{"formula": "Cl/Si₀.₅Ge₀.₅(100)-(2×1) at a coverage of 1 Cl per dimer atom", "case": "recoil ejection of SiCl from the surface, kick along the outward normal to the group SiCl as a whole, which has 2 Si-Si and 1 Si-Ge bonds to the surface and whose Si lies 2.10 Å below the highest atom, 1.22 nm² cell at 0 K, one trajectory after a recoil of 8.721 eV", "xc": "r2SCAN molecular dynamics", "greatest atomic displacement in the substrate at the instant the recoiling SiCl escapes [Å]": 0.96}
{"formula": "InCl₂(H₂O)–OIn(OH)₂(H₂O) + H₃O⁺(aq) (In–O acid hydrolysis, In₂O₃ cluster model)", "case": "3 further explicit waters, etchant at 1 mol/L, hydrolysis", "xc": "ωB97M-V/C-PCM//B3LYP-D4", "remark": "this method missed its lab check; the change with temperature is unreliable; the metal has fewer neighbors than in many solids, so may react far more easily than its film; the metal may hold too few waters; ωB97M-V's barriers on metals are below measured ones; forms with a further bridge, which can be much lower, were left out", "log10(k_Eyring/s⁻¹) per bond at 80 °C with 1 mol/L etchant": 4.0, "log10(k_Eyring/s⁻¹) per bond at 160 °C with 1 mol/L etchant": 5.5}
{"formula": "adsorbate-free Ru(0001)", "case": "band of the twist of CH2 bonded to C and three Ru (one mode per cell) at the reacting site after the step ZnEt2 → ZnEt* + Et*, 1.0 nm² cell", "xc": "rev-vdW-DF2", "remark": "not checked against measurements; the product may have lower forms", "IR intensity per cell with the field normal to the surface [km/mol]": 0.0}
{"formula": "B migration along the Σ5 (210)[001] symmetric tilt grain boundary in fcc Rh", "xc": "DFT-r2SCAN", "remark": "this method missed its lab check", "ΔE for moving the solute from its most stable bulk Rh site to the segregation site (negative = downhill) [eV]": -1.20}
{"formula": "the aqueous cleavage of the Si-Si bond of SiH2-SiH2 in the ring SiH2(SiH2)4 (a cluster model of amorphous silicon) by OH⁻", "case": "3 further explicit waters, etchant at 1 mol/L, associative path", "xc": "ωB97M-V/SMD//B3LYP-D4", "remark": "this method missed its lab check", "free energy of the product complex with respect to the isolated reactants at 25 °C [kJ mol⁻¹]": -83.9}
{"formula": "TaB2", "sg": "P6/mmm", "case": "Ag migration by the vacancy mechanism, on Ta's site, paired with a vacancy of Ta", "xc": "PBEsol on r2SCAN geometries", "remark": "the same calculation in r2SCAN missed its lab check; an upper bound", "activation energy of diffusion at a fixed vacancy concentration [eV]": 5.76}
{"formula": "wurtzite AlN", "sg": "P6₃mc, #186", "case": "Sc_Al-Nᵢ complex, charge +2, spin 1/2, about Cs symmetry, nucleus: N with 1 N at 1.18 Å, 1 Al at 1.93 Å and 1 Sc at 2.34 Å, part of the defect and with the most spin, mean of 2 alike", "xc": "DD-PBE0 on HSE06 geometries", "isotropic ¹⁴N hfcc [MHz]": 14.8, "¹⁴N anisotropic hyperfine constant b (A∥ = a + 2b) [MHz]": 23.1, "CQ(¹⁴N) [MHz]": 4.98, "net spin within the atom's Voronoi cell [electrons]": 0.398}
{"formula": "bixbyite In₂O₃", "case": "point defect Se_O, charge +4, Se relaxed off the site, like an interstitial beside a vacancy, no free-carrier scattering, 1e20 defects/cm³, 300 K, relaxation-time approximation", "xc": "r2SCAN + T-matrix and Boltzmann transport", "remark": "this method missed its lab check on dopants that give free carriers; the defect's scattering is probably a little low", "frequency below which phonons carry 50% of the heat [THz]": 1.2, "phonon mean-free-path threshold below which 50% of heat conduction occurs [nm]": 130}
{"formula": "the reaction SiH4* → SiH3* + H* on Ni-terminated δ-Ni2Si(100) (axes b < a < c) precovered with 2.9 PF3 per nm²", "case": "1.05 nm² cell", "xc": "harmonic transition-state theory on rev-vdW-DF2", "remark": "this method missed its lab check on clean surfaces' barriers; the layer rearranges into a higher form than its reference, and a lower one may exist", "log10(k_rev/s⁻¹) at 300 °C, per site at unit coverages": 10.7}
{"formula": "β-Ga₂O₃", "sg": "C2/m, #12", "case": "Fe_Ga-Ge_Ga complex, charge 0, spin 2, on the Ga site with 4 O at a mean 1.84 Å and the Ga site with 6 O at a mean 2.00 Å, about C1 symmetry, nucleus: O with 3 Ga at 1.84 to 2.02 Å and 1 Fe at 2.19 Å, 2.19 Å from the atom with the most spin", "xc": "DD-PBE0 on HSE06 geometries", "remark": "the sign means little, as η is near 1", "¹⁷O quadrupole coupling constant [MHz]": 3.37}
{"formula": "O vacancy with added S near the interface of nitrided SiO2 on the polar faces of 4H-SiC", "case": "0.9 Å into the amorphous SiO2 from interface 1, the Si face, (0001), of 4H-SiC against nitrided SiO2", "xc": "DFT-r2SCAN", "remark": "one site in one model; not checked against measurements", "binding energy of S relative to a free S atom (positive if bound), charge state 0 before and after binding [eV]": 4.95, "energy required to remove the bound S as a free atom when the Fermi level lies at the 4H-SiC valence band maximum (VBM) [eV]": 4.95, "binding energy with respect to free atomic sulfur for a mid-gap Fermi level in 4H-SiC (positive means favourable) [eV]": 4.95, "BE w.r.t. free S atom (positive = bound, EF at 4H-SiC CB edge) [eV]": 4.95}
{"formula": "transition state of the gas-phase protolysis Hf(N(CH3)2)3Cp + HI → Hf(N(CH3)2)3I + CpH", "case": "singlet path", "xc": "ωB97X-D3(BJ)", "r(H–C) for the bond being formed [Å]": 1.13, "forming-bond H-C Mayer BO": 0.78}
{"formula": "amorphous oxide of Ga and Zn in the atomic ratio 1:1", "case": "O atom (bonded to 1 Ga and 2 Zn; to 1 Ga and 3 Zn without the defect; 2.98 Å from the defect) at an O vacancy (charge +2; the missing O was bonded to 1 Ga and 2 Zn; nearest metals Ga at 2.3 Å, Zn at 2.4 Å, Zn at 2.9 Å, Ga at 2.9 Å and Ga at 3.1 Å)", "xc": "DFT-r2SCAN", "remark": "such values missed their lab check; a learned potential made the glass; the sign means little, as η is near 1", "C_Q(¹⁷O) [MHz]": 3.65, "η (EFG)": 0.93}
{"formula": "gaseous Co(CH3N(CH3)NH)(acac)", "case": "acac: acetylacetonate", "xc": "PBE0-D3(BJ)//ωB97X-D3(BJ)", "remark": "a ground state's spin is unsure", "quartet-to-doublet spin-state energy difference, E_doublet − E_quartet [kJ mol⁻¹]": 7.1}
{"formula": "amorphous In-Ga-Zn-O (In:Ga:Zn = 10:1:1)", "case": "Zn atom (bonded to 5 O; to 4 O without the defect; 3.98 Å from the defect) at interstitial H (charge -1; as H on metal; nearest metals In at 1.9 Å, In at 2.1 Å, Ga at 2.3 Å, Ga at 2.6 Å and In at 2.8 Å)", "xc": "DFT-r2SCAN", "remark": "such values missed their lab check; a learned potential made the glass; usually not the lowest form at this charge", "⁶⁷Zn quadrupole coupling constant (C_Q) [MHz]": 23.2, "η (EFG)": 0.58}
{"formula": "reaction Cu(cyclo[CCHCHCHCH])(P(CH3)3)* → Cu(P(CH3)3)* + cyclo[CCHCHCHCH]* on Al-terminated θ-CuAl2(001)", "xc": "RPBE//rev-vdW-DF2", "remark": "this method puts whole depositions too far uphill", "reaction energy for separately adsorbed reactants and products [eV]": -0.88}
{"formula": "N(CH₃)₂ adlayer on the Al-terminated NiAl(100) surface", "case": "1.0 nm² cell", "xc": "RPBE//rev-vdW-DF2", "remark": "not checked against measurements; a forced packing, past saturation", "average formation energy per adsorbate at a coverage of 7.0 nm⁻², relative to gas-phase CH₄, NH₃ and H₂ [eV]": 3.34}
{"formula": "single Ga-for-Ti substitution 0.8 Å under the mixed Si–Ti termination of TiSi(210)", "case": "axes b < c < a", "xc": "r2SCAN+rVV10 on rescaled rev-vdW-DF2 geometries", "remark": "the same calculation in rev-vdW-DF2 missed its lab check on pure metals", "substitutional incorporation energy (Ga source: gaseous GaH₃ minus 3/2 H₂, Ti sink: crystalline Ti) [eV]": 0.89, "E_segr from a like site at 5.1 Å depth to this site (negative if exothermic) [eV]": -1.37}
{"formula": "a Si dangling bond (backed by two Ge and one O) near the interface of HfO2/SiO2 on Si0.75Ge0.25(001) strained to Si", "case": "0.4 Å into the Si0.75Ge0.25 from interface 4, the lower (001) face of Si0.75Ge0.25 against SiO2, total charge 0, reaction: Si-H + HCl → Si-Cl + H2", "xc": "r2SCAN+rVV10", "remark": "one path at one site in one model; not checked against measurements", "reaction energy from isolated reactants to isolated products [eV]": -1.09}
{"formula": "Ti substituting for Ir at the coincidence interface of IrAl(110) with O-terminated α-quartz SiO2(0001)", "case": "one solute atom per 1.27 nm², matched at 10:6 surface cells, rotated by 0°, SiO2 strained by 1.4% and -0.6%", "xc": "RPBE", "remark": "not checked against measurements; an idealized interface, with no sites tried inside the SiO2; the partner has distorted", "E_seg at the most stable segregation site, relative to a substitutional site in bulk IrAl (negative if bound) [eV]": -4.25}
{"formula": "OH-terminated α-cristobalite SiO₂(101) with 4.9 single Si-OH groups per nm²", "case": "band of the Si-O stretch of OH bonded to Si (mixed with the bend of OH bonded to Si; motion of the slab's own bonds; the lower in wavenumber of 2 such; one mode per cell) at the reacting site after the step O-MoCl4* + N2H4 → O-MoCl3(NHNH2)* + HCl (earlier: MoCl5 binds at O-H and loses Cl as HCl), 1.6 nm² cell", "xc": "r2SCAN+rVV10", "remark": "the product may have lower forms", "average bond length for the stretching mode [Å]": 1.618, "longitudinal Cartesian force constant between the bonded atoms [eV/Å²]": 27.9, "participation of the named motion in the band [%]": 54}
{"formula": "gaseous Si(iPr)Cl3", "case": "name: trichloro(isopropyl)silane", "xc": "binary-encounter-Bethe (BEB) theory on G0W0 levels//ωB97X-D3(BJ)", "remark": "not checked against measurements", "position of the maximum in the electron ionisation cross-section [eV]": 70}
{"formula": "bare (-111) surface of monoclinic HfO₂", "case": "band of the antisymmetric Si-C stretch of CH3 bonded to Si (mixed with the rock of CH3 bonded to Si; 2 modes per cell) at the reacting site after the step SiMe3(NMe2) → SiMe3* + NMe2*, 1.3 nm² cell", "xc": "DFT-PBEsol", "remark": "not checked against measurements; the product may have lower forms; rough, from few k-points", "IR intensity per cell summed over both in-plane directions [km/mol]": 5.0}
{"formula": "Co(tmeda)Cl₂ + NH₂ → Co(CH₃N(CH₂)CH₂CH₂N(CH₃)CH₃)Cl₂ + NH₃ (gas-phase abstraction)", "case": "tmeda: tetramethylethylenediamine", "xc": "r2SCAN-D4//ωB97X-D3(BJ)", "remark": "the same calculation in ωB97M-V missed its lab check on activation energies", "activation enthalpy at 298 K relative to the separated reactants on the triplet surface [kJ mol⁻¹]": 0.8}
{"formula": "amorphous oxide of In and Zn in the atomic ratio 1:3", "case": "H atom (neighbours Zn at 1.61 Å (which has 3 O), In at 1.87 Å (4 O); nearest O at 2.42 and 2.54 Å) at interstitial H (charge -1; as H on metal; nearest metals Zn at 1.6 Å, In at 1.9 Å, Zn at 2.7 Å, Zn at 3.0 Å and Zn at 3.1 Å)", "xc": "HSE06 on r2SCAN geometries", "remark": "such values missed their lab check, which had only other elements; a learned potential made the glass; usually not the lowest form at this charge", "²H quadrupole coupling constant C_Q [MHz]": 0.061, "η (EFG)": 0.59}
{"formula": "H interstitial near the o-HfO₂(100)/a-Al₂O₃ interface", "case": "6.3 Å into the orthorhombic HfO2 from interface 2, bonded to 1 O at charge +1, bonded to 2 Hf at charge -1", "xc": "DFT-HSE06", "remark": "one site in one model; its depth differs with its charge; this method missed its lab check", "(+1/-1) charge transition level above the VBM of orthorhombic HfO₂ [eV]": 4.03, "adiabatic (+1/-1) trap level below the orthorhombic HfO₂ conduction band [eV]": 2.00, "ε(+1/-1) − E_VBM, a-Al₂O₃ [eV]": 3.46, "E_CBM(a-Al₂O₃) − ε(+1/-1) [eV]": 1.97}
{"formula": "cubic Sc2O3", "sg": "Ia-3", "case": "vacancy of Sc next to interstitial H, charge 0, C1 symmetry, atom: the defect's H, with 1 O as neighbours", "xc": "DFT-r2SCAN", "H...O separation to the closest acceptor toward which the O-H bond is directed [Å]": 1.98, "D···A distance (O–H···O, nearest acceptor faced by the bond) [Å]": 2.84, "O–H···O bond angle for the closest acceptor that O–H points towards [°]": 146}
{"formula": "m-phase Hf₀.₇₅Zr₀.₂₅O₂ (P21/c) with a silicon content of 3.12% of all cations", "case": "stress-free, one quasi-random Hf23Zr8SiO64 cell", "xc": "r2SCAN+rVV10", "ρ [g/cm^3]": 8.883, "effective polar-mode frequency [cm-1]": 349}
{"formula": "adsorbate-free Mo(110)", "case": "C atom (bonded to H and 2 C, and to 2 Mo of the surface; C-C 1.52 Å, C-surface Mo 2.36 to 2.41 Å) of intact adsorbed CoCp2, coverage 0.89 per nm²", "xc": "RPBE ΔSCF on r2SCAN+rVV10 geometries", "remark": "not checked against measurements; partly dissociated, with a bond stretched by over 18%", "work-function-corrected C 1s binding energy shift vs. C with 4 bonded H neighbours in CH₄ vapour (Φ of the adsorbate-free surface added) [eV]": -1.94}
{"formula": "m-ZrO₂", "case": "point defect C_O, on the O site with 4 Zr neighbours at a mean 2.21 Å, net spin 1 μB at charge +1 and 0 μB at charge 0, in a metastable form at charge +1", "xc": "DD-r2SCAN", "remark": "one charge is never the lowest (negative U); the host also self-traps holes; such values missed their lab check", "vertical transition energy for radiative hole capture, initial charge state 0 [eV]": 2.09, "Franck-Condon photoionization energy for hole release from charge +1 [eV]": 4.49}
{"formula": "Hf", "sg": "P6₃/mmc, #194", "case": "point defect Re_Hf", "xc": "optB86b-vdW on r2SCAN geometries", "remark": "not checked against measurements", "heat of solution of Re from bulk rhenium [eV]": 0.79}
{"formula": "SiH₃CH₃* → SiH₂CH₃* + H* step on Si-terminated CoSi₂(111) at a PF₃ precoverage of 1.8 nm⁻²", "case": "1.12 nm² cell", "xc": "harmonic transition-state theory on RPBE//rev-vdW-DF2", "remark": "any barrier to entering the layer is left out", "log10(sr) at 300 °C, with sr the reactive sticking coefficient without blocking by the layer": -10.2}